Crystal & Symmetry & System & Method & Remark & Result \\
\hline
amorphous InGaZnO4 cooled from the melt at 270 K/ps & - & In atom (with a share of the trapped electrons; neighbours O at 2.10, 2.16 and 2.25 Å; nearest metal In at 2.81 Å; 2.71 Å from the defect) at interstitial H (charge -1; as a hydroxyl; nearest metals Zn at 2.4 Å, Zn at 2.5 Å, In at 2.7 Å, In at 2.8 Å and Ga at 3.2 Å) & r2SCAN ΔSCF & not checked against measurements; a learned potential made the glass; metals trap two of the electrons, and in HSE06 such forms are almost never as stable as charge +1; without the cell's charged background, about 0.2 eV higher per unit of positive charge & core-level In 3d binding-energy shift (relative to its element's mean in the defect-free film) -0.55 eV \\
low quartz (silicon dioxide) & - & arsenic incorporated on the silicon sublattice neighboring nitrogen incorporated on the oxygen sublattice (AsSi–NO), charge +1, spin 1/2, about C1 symmetry, nucleus: O with 2 Si at 1.60 to 1.63 Å, 2.76 Å from the atom with the most spin & PBEsol on HSE06 geometries & - & isotropic ¹⁷O hyperfine coupling a 0.08 MHz; axial ¹⁷O hyperfine coupling b (A∥ = a + 2b) -3.93 MHz; quadrupole coupling eQVzz/h of ¹⁷O -4.80 MHz; net spin on the atom (in its Voronoi cell) 0.022 electrons \\
the aqueous cleavage of the Si-O bond of Si(OH)2F-OSi(OH)3 (a cluster model of SiO2) by water (helped by H3PO4) & - & 3 further explicit waters, etchant at 1 mol/L, associative path & PBE0-D3(BJ)/SMD//B3LYP-D4 & this method missed its lab check & Gibbs energy of the reactant complex relative to the separated reactants (25 °C) 7.5 kJ/mol; Gibbs energy of the first transition state relative to the separated reactants (Si-O forms, 25 °C) 41.1 kJ/mol; Gibbs energy of the first intermediate relative to the separated reactants (adduct, 25 °C) 32.6 kJ/mol; Gibbs energy of the second intermediate relative to the separated reactants (adduct, 25 °C) 44.6 kJ/mol; Gibbs energy of the product complex relative to the separated reactants (25 °C) 11.0 kJ/mol \\
solid Co(C6H12N3S2)3 (C6H12N3S2 has SMILES CN(C)C(=S)N=C([S-])N(C)C) & - & molecular crystal, space group Pca21, 4 formula units per primitive cell & rev-vdW-DF2 & this method missed its lab check on differences between like compounds; probably too high, as the crystal has no thermal expansion or disorder; a very soft mode may overstate the entropy and pressure & sublimation entropy at 298 K and 1 bar 317 J/(mol K) \\
a-Si:H with C_H = 10 at.% (simulation cell: H12Si108) & - & reaction Si-Si + HF → Si-F + H-Si of one molecule with one Si-Si bond, Si bonded to 4 Si is attacked and Si bonded to 4 Si leaves, its back bonds at 102°, 114° and 118° to the one 2.45 Å bond chosen for a low TS & PBE0-D3(BJ) on r2SCAN+rVV10 geometries & barely checked against measurements; a learned potential made the glass; other bonds change too; probably about 0.2 eV too low, to judge by coupled cluster on molecules; the highest of 4 saddles; a higher saddle may lie on the way & activation barrier (from the molecule's lowest state beside the bond) 0.92 eV \\
amorphous ZrO2 on amorphous Al2O3 & - & O atom (bonded to 2 Al at 1.81 to 1.88 Å and 1 Zr at 2.22 Å; 4.4 Å from the defect's centre; 1.5 Å into the amorphous Al2O3 from the interface) at an O vacancy (charge +2; 0.6 Å into the amorphous ZrO2 from the interface) in a stack & DFT-HSE06 & one small model of the interface; includes a wider rearrangement of the stack & intrinsic-atomic-orbital (IAO) charge of O (ground state) -0.86 e \\
unsupported 8-cation-layer slab model of the (110) surface of cubic fluorite CeO2 (Fm-3m) & - & HF uptake: 4 per 42 Å² per face & r2SCAN on r2SCAN+rVV10 geometries & not checked against measurements & surface energy (mean of both faces, relative to the crystal and free HF at 0 K) -1.0 J/m²; energy relative to the bulk cubic (fluorite, Fm-3m) phase and free HF at 0 K -337.8 meV per cation; energy change from the bare film (per HF taken up, negative if favorable) -1.467 eV \\
β-trisilicon tetranitride & - & hydrogen interstitial (H_i), net charge -1 e & DFT-HSE06 & its small supercell probably lowers the symmetry & on-site force constant of H (softest direction) 7.5 eV/Å²; on-site force constant of H (intermediate direction) 11.5 eV/Å²; on-site force constant of H (stiffest direction) 15.2 eV/Å² \\
a single Co adatom on Mo(110) with Ni in a quarter of its top layer & - & - & transition-state theory on r2SCAN+rVV10 & not checked against measurements; the added element's arrangement is assumed & rate per path of hopping in the easiest direction (25 °C) 0.72 s⁻¹; rate per path of hopping in the easiest direction (100 °C) 270 s⁻¹; rate per path of hopping in the easiest direction (250 °C) 240000 s⁻¹; rate per path of hopping in the easiest direction (400 °C) 1e+07 s⁻¹ \\
Al0.25Ga0.75N capped with Si3N4 on its polar surfaces & - & Ga atom (bonded to 4 N at 1.93 to 1.96 Å; 0.8 Å into the Al0.25Ga0.75N from the interface at the metal face (0001) of Al0.25Ga0.75N) in a stack & HSE06 ΔSCF & atoms' shifts narrowly missed their lab check; one small model of the interface & core-level Ga 2p binding-energy shift (relative to the mean line inside the Al0.25Ga0.75N) 0.10 eV \\
rhombohedral Bi2Ge3Te6 & R3m, #160 & crystal structure from r2SCAN & r2SCAN + Boltzmann transport with a constant mean free path & this method missed its lab check; without dispersion, so weakly bound layers or chains may lie too far apart; its Fermi surface is small, so slight doping could change this greatly; it has a gap, or nearly one, in some functional, so may be no metal & apparent carrier density from the size of the mean Hall coefficient at 295 K 0.0147 ×10²² cm⁻³; Hall mobility at 295 K per nm of mean free path 13.2 cm²/(V s) \\
rock salt GaN with Mg on 4.17% of the cation sites and O on 4.17% of the anion sites & - & stress-free, one quasi-random Ga46Mg2N46O2 cell & r2SCAN+rVV10 & - & effective coordination number of N 6.0; mean bond length of N 2.103 Å \\